Calculated properties

Within r2SCAN+rVV10, the reaction PH3(g) → PH2* + H* (dissociative adsorption) at the two atoms of one dimer (bare Si and bare Si) on clean Si(001)-2×1, strained by −1.5% in its plane (2.29 nm² cell) is found to have a d(P–Si) at the TS (bond formed) of 2.28 Å, a d(H–Si) at the TS (bond formed) of 2.03 Å, a TS bond length of the P–H bond that is cleaved of 1.58 Å and a lower bound on the TS imaginary frequency of 926 cm-1.
The reaction PH3(g) + H* → PH2* + H2(g) (exchange with a surface group; the two bonds swap partners) at a surface Si atom on H-covered Si₀.₅Ge₀.₅(001)-2×1, coherently strained to Si (−2.0% in-plane strain) (2.36 nm² cell) was studied in r2SCAN+rVV10 (remark: one random arrangement of the alloy), where its d(P–Si) at the TS (bond formed) equals 2.35 Å, its R(H-H) in the transition-state geometry, new bond equals 1.25 Å, its TS bond length of the P–H bond that is cleaved equals 1.54 Å, its TS bond length of the Si–H bond that is cleaved equals 1.79 Å and its lower bound on the TS imaginary frequency equals 1382 cm-1.